With r2SCAN meta-GGA, we obtain for K2RbH2F (I4/mmm, #139) an orientationally averaged effective hole mass (harmonic average) of 1.484 m_0.
With HSE06 hybrid DFT, we obtain for Ag4PdY (R3m, #160) a D(E) averaged from about 0.2 eV below to about 0.2 eV above E_F of 0.479 states/eV per atom.